Simulation summary

MgHg5S3Se3 in P3m1
functional: GGA-PBEsol
bulk elastic modulus: 54 GPa

CrW<sub>2</sub>Ni<sub>9</sub> in P-3m1
functional: MACE-MPA-0 (machine-learned potential)
bulk elastic modulus: 198 GPa

WRh<sub>3</sub> in Pm-3m
functional: DFT-LDA
bulk elastic modulus: 338 GPa

Zr<sub>2</sub>PdAs<sub>3</sub> in P-4m2
functional: PET-MAD-S 1.6 (machine-learned potential)
bulk elastic modulus: 112 GPa

YHfNi<sub>4</sub>Ga<sub>2</sub> in P-6m2
functional: SevenNet-l3i5 (machine-learned potential)
bulk elastic modulus: 131 GPa

BaNiSn<sub>2</sub> in R-3m
functional: GGA-PBEsol
bulk elastic modulus: 57 GPa

Sc<sub>3</sub>Se<sub>2</sub>Te<sub>2</sub> in C2/m
functional: SevenNet-l3i5 (machine-learned potential)
bulk elastic modulus: 35 GPa

GaAl<sub>2</sub>BN<sub>4</sub> in Pm
functional: HSE
bulk elastic modulus: 234 GPa

PdC<sub>2</sub> in Pa-3
functional: SevenNet-l3i5 (machine-learned potential)
bulk elastic modulus: 177 GPa

In2AlGaS4 in P1
functional: PET-OMat-S (machine-learned potential)
bulk elastic modulus: 12 GPa

K4Pt2SeS3 in C2
functional: GGA-PBEsol
bulk elastic modulus: 37 GPa

Zr2VZn in P4/mmm
functional: MACE-MPA-0 (machine-learned potential)
bulk elastic modulus: 86 GPa